Simulation summary

Q: What does r²SCAN give for Zn-Zr co-doped wurtzite Al$_{0.75}$Sc$_{0.25}$N with 2.08% Zn and 2.08% Zr on the cation sites (cell and ions relaxed to zero stress, one Al$_{34}$Sc$_{12}$ZrZnN$_{48}$ SQS cell, single ferroelectric domain) (remark: not checked against measurements)?
A: The e33 piezoelectric coefficient is 2.15 C/m², the e31 piezoelectric coefficient is -0.67 C/m², the e15 piezoelectric coefficient is -0.27 C/m² and the e$_{31}$,f is -1.78 C/m².

Q: What does r2SCAN+rVV10 give for wurtzite GaN with Sc on 66.7% of the cation sites (stress-free, one quasi-random Sc32Ga16N48 cell, single domain) (remark: not checked against measurements)?
A: The e33 piezoelectric coefficient is 5.06 C/m², the e31 piezoelectric coefficient is -0.89 C/m², the e15 piezoelectric coefficient is -0.04 C/m² and the e$_{31}$,f is -4.86 C/m².